Compound; Symmetry; Theory; Ge-site bond length averaged over the 9 nearest neighbours [Å]
GeN₃Cl; P2₁/m; DFT (PBEsol); 2.776